CaGa2(SeO3)4 [P-1] by r2SCAN with spin–orbit coupling -> valence-band spin splitting 0.00 meV, valence-band spin-splitting constant 0.00 eV Å, energy separation of the spin-split conduction bands 0.00 meV, CB spin-splitting coefficient α 0.00 eV Å
V6MoFe [P4/mmm] by r2SCAN meta-GGA -> first-neighbor distance r(V–Fe) 2.56 Å, smallest vanadium–vanadium separation d_min 2.56 Å, first-neighbor distance r(V–Mo) 2.60 Å
MnAlGe [Pnma] by r2SCAN meta-GGA -> elastic tensor component C44 90.9 GPa, elastic tensor component C55 87.4 GPa, elastic tensor component C66 81.0 GPa
CsKMnF4 [I4mm] by r2SCAN+U -> energy above the convex hull 17 meV per atom, mass per unit volume 3.91 g/cm3